Computed values

Calculations on Be$_5$Fe (F-43m) with optB88-vdW+SOC yield a magnetization M of 0.22 μB per atom.
With r2SCAN+rVV10, we obtain for alpha-oxygen (+2% [010] uniaxial strain) (remark: doubtful: a reported test of magnetic order or of stability may not show what is said of it) a magnetization M of 1.00 μB per atom.
With r2SCAN, we obtain for BaSrCrNbO$_6$ (F-43m) (AFM stacking of FM (001) layers) a magnetization M of 0.00 μB per atom.
With r2SCAN, we obtain for SrIr$_2$O$_6$ (P-31m) (+2.25% strain along the [0001] axis, no transverse cell relaxation) a magnetization M of 0.24 μB per atom.